We ran r2SCAN on r2SCAN+rVV10 geometries on a C atom (bonded to 3 H and Al; C-Al 1.97 Å) of intact adsorbed AlMe3 on α-quartz SiO2(10-10) (vicinal silanol density 7.6 nm⁻²) (coverage 0.76 per nm²) and found that its ground-state Bader charge of C is -0.73 e, its C Bader charge (core-hole state, incl. hole charge) is -1.36 e and its increase in the adsorbate's Bader electron population with the core hole (an overestimate of the charge transfer) is 0.06.
When a C atom (bonded to 2 F and C, and to O of the surface) of intact adsorbed hexafluorobutadiene on pristine (001) facet of m-HfO2 (coverage 0.95 per nm²) is calculated with r2SCAN on r2SCAN+rVV10 geometries (remark: the surface is metastable, as it has a lower form; at best metastable, as a reacted form is lower; a bond of the surface opens; less sure, as electrons probably drifted into a level that the hole pulls down), the C Bader charge (core-hole state, incl. hole charge) is 0.65 e and the increase in the adsorbate's Bader electron population with the core hole (an overestimate of the charge transfer) is 0.80.
When a C atom (in C12H29N3Ta; bonded to 3 H and C; 1.6 Å above the adsorbate-free surface's top heavy atom; one of 2 alike) of reacted Ta(NtBu)(NEt2)3 (split into C12H29N3Ta (on Si) and C4H10N (on Si)) on clean (100) surface of silicon with p(2×2) ordering of buckled dimers (coverage 0.42 per nm²) is calculated with r2SCAN on r2SCAN+rVV10 geometries (remark: other products may be lower), the ground-state Bader charge of C is -0.05 e, the C Bader charge (core-hole state, incl. hole charge) is -1.13 e and the increase in the adsorbate's Bader electron population with the core hole (an overestimate of the charge transfer) is 0.17.
We ran DFT (r2SCAN) on a Sc-on-Si substitution adjacent to F in an interstitial position (Sc_Si–F_i) in 4H-SiC (P6_3mc) (4H polytype, charge 0, on the C site with 4 Si at 1.89 Å and the Si site with 4 C at 1.88 to 1.89 Å) and found that its average Bader charge of 2 C atoms 2.2 Å from the defect center is -2.61 e, its Bader partial charge q on one carbon atom lying 2.3 Å from the defect center is -2.61 e, its Bader partial charge q on one carbon atom lying 2.4 Å from the defect center is -1.49 e, its Bader partial charge q on one silicon atom lying 3.0 Å from the defect center is 2.75 e, its Bader partial charge q on one carbon atom lying 3.1 Å from the defect center is -2.60 e and its average Bader charge of 4 Si atoms 3.2 Å from the defect center is 2.73 e.